First-principles data

[GGA-PBE] Y₂ScNbO₇ in Cm: lowest optical-branch frequency at the BZ center (negative for an imaginary mode) = 89.95 1/cm
[GGA-PBEsol] TiSiO₄ in C2, O-site N (site 5 of 5), 4.17% N: theoretical largest Eg near the Fermi energy = 2.640 eV, theoretical ε(lowest unoccupied) − ε(highest occupied) = 0.393 eV
[GGA-PBE] NbVAsP(100) slab in Imm2, 10.0 Å film: mean density of states in a window of roughly ±0.2 eV centred on EF = 0.815 states/eV per atom
[vdW-DF-C09] NiCuZn2 in Pmmm, (110) surface, 8.4 Å film (remark: doubtful): mean density of states in a window of roughly ±0.2 eV centred on EF = 0.407 states/eV per atom
[r²SCAN] CuFeTi₂O₆ in R3: theoretical largest Eg near the Fermi energy = 0.287 eV, theoretical ε(lowest unoccupied) − ε(highest occupied) = 0.287 eV
[PBE+rVV10L] Hf3Sb in P63/mmc, (0001) surface, 7.7 Å film (remark: doubtful: it includes the strain energy of another functional's geometry): surface energy γ = 1.45 J/m^2
[GGA-PBEsol] ordered W₀.₅Mo₀.₅N(112̄0) slab in P3m1, 8.7 Å film: electron work function = 4.24 eV
[SCAN] Ag₂Se in P2₁2₁2₁, Se-site P, 1 in 8: theoretical ε(lowest unoccupied) − ε(highest occupied) = 0.000 eV